At the DFT (PBE) level, TaTiHf4Nb2Si8 in #65 (remark: doubtful: it includes the strain energy of another functional's geometry) shows an energy of formation of -0.39 eV/atom.